Computed values

At the DFT-PBEsol level, Ga2Zr2Fe [P4/mbm, tetragonal] (on the lattice of FeTi2Ga2) shows an average DOS within approximately ±0.2 eV of the Fermi level of 0.454 states/eV per atom, a near-EF spin polarization of -11.40 % and a largest on-site spin moment of 0.926 Bohr magnetons.
At the DFT-PBEsol level, CuNi3Au3In3 [P3m1] shows an average DOS within approximately ±0.2 eV of the Fermi level of 0.468 states/eV per atom.
According to MVS, MoNb2SiGe5 [C2, monoclinic] has an average DOS within approximately ±0.2 eV of the Fermi level of 0.296 states/eV per atom.
According to MS0, BiCdAu6 [Pmm2, orthorhombic] has an average DOS within approximately ±0.2 eV of the Fermi level of 0.231 states/eV per atom.
According to DFT-HSE06, AlMn2 [I4/mmm, tetragonal] has an average DOS within approximately ±0.2 eV of the Fermi level of 0.791 states/eV per atom, a mean carrier speed at the Fermi energy of 3.162 10⁵ m/s, a G_Hill of 142.5 GPa, a VRH-averaged elastic modulus E of 349.1 GPa, an elastic tensor component C11 of 384.5 GPa and an elastic tensor component C12 of 64.22 GPa.
According to DFT-r2SCAN, Zn4Ba3Ge2 [C2/m, monoclinic] has an average DOS within approximately ±0.2 eV of the Fermi level of 0.568 states/eV per atom.
According to MS1, CoNbTa2Zr2 [C2/m, monoclinic] (-1% uniaxial strain along [001]) has an average DOS within approximately ±0.2 eV of the Fermi level of 0.730 states/eV per atom.
According to DFT (LDA), AgPt2Ir3 [Cm, monoclinic] has an average DOS within approximately ±0.2 eV of the Fermi level of 1.155 states/eV per atom.
At the DFT-HSE06 level, Al2Ag3Sr [P6/mmm, hexagonal] (-3% uniaxial strain along [0001]) shows an average DOS within approximately ±0.2 eV of the Fermi level of 0.365 states/eV per atom and a uniaxial stress (tension positive) of -3.053 GPa.
According to DFT-r2SCAN, MnKF2Cl2 [P4/mmm, tetragonal] has an average DOS within approximately ±0.2 eV of the Fermi level of 0.134 states/eV per atom, a near-EF spin polarization of 100 % and a largest on-site spin moment of 3.860 Bohr magnetons.
According to DFT-HSE06, SnMgAs2 [Cm, monoclinic] has an average DOS within approximately ±0.2 eV of the Fermi level of 0.029 states/eV per atom.
According to DFT-PBEsol, TaRuNi2O6 [R3, rhombohedral] has an average DOS within approximately ±0.2 eV of the Fermi level of 0.575 states/eV per atom, a near-EF spin polarization of -81.48 % and a largest on-site spin moment of 1.369 Bohr magnetons.
At the rev-vdW-DF2 level, MoTiSe2Te2 [P3m1] (at 1.5 GPa) shows an average DOS within approximately ±0.2 eV of the Fermi level of 0.437 states/eV per atom.
At the DFT (LDA) level, PbIn2C [P63/mmc, hexagonal] shows an average DOS within approximately ±0.2 eV of the Fermi level of 0.296 states/eV per atom.
According to DFT-r2SCAN, Rh5Pd2Zn [I4/mmm] has an average DOS within approximately ±0.2 eV of the Fermi level of 1.366 states/eV per atom.
According to DFT-PBEsol, Ni3Co5 [Cmmm, orthorhombic] (+0.75% uniaxial strain along [100]) has an average DOS within approximately ±0.2 eV of the Fermi level of 1.101 states/eV per atom, a near-EF spin polarization of -72.18 %, a largest on-site spin moment of 1.640 Bohr magnetons, a strain energy of 0.352 meV atom⁻¹ and a uniaxial stress (tension positive) of 1.382 GPa.
At the WC level, NbMoC2 [P-6m2, hexagonal] (at 5 GPa) shows an average DOS within approximately ±0.2 eV of the Fermi level of 0.417 states/eV per atom and a mean carrier speed at the Fermi energy of 4.275 10⁵ m/s.
At the DFT-HSE06 level, WRu3CoSi5 [P4mm] shows an average DOS within approximately ±0.2 eV of the Fermi level of 0.380 states/eV per atom.
At the WC level, ReKF6 [Fm-3m, cubic] (remark: doubtful: the average over energy may be far from the value at the Fermi level itself, and can even change the other way) shows an average DOS within approximately ±0.2 eV of the Fermi level of 1.032 states/eV per atom.
At the r2SCAN+SOC level, ε-SnCu3 [Pmmn, orthorhombic] shows an average DOS within approximately ±0.2 eV of the Fermi level of 0.259 states/eV per atom.
At the DFT-r2SCAN level, Sr3RuO6 [C2/m] shows an average DOS within approximately ±0.2 eV of the Fermi level of 0.441 states/eV per atom, a near-EF spin polarization of 100 % and a largest on-site spin moment of 1.443 Bohr magnetons.
According to DFT-PBEsol, Mg2PdFeN [P4/mmm, tetragonal] has an average DOS within approximately ±0.2 eV of the Fermi level of 0.480 states/eV per atom, a near-EF spin polarization of -7.09 % and a largest on-site spin moment of 0.165 Bohr magnetons.
According to r2SCAN+rVV10, SnTe2 [P63mc] (-1.5% uniaxial strain along [0001]) has an average DOS within approximately ±0.2 eV of the Fermi level of 0.342 states/eV per atom.
According to DFT-HSE06, NiPt4RuSi4 [Amm2, orthorhombic] (on the lattice of RuPt4NiGe4) has an average DOS within approximately ±0.2 eV of the Fermi level of 0.338 states/eV per atom.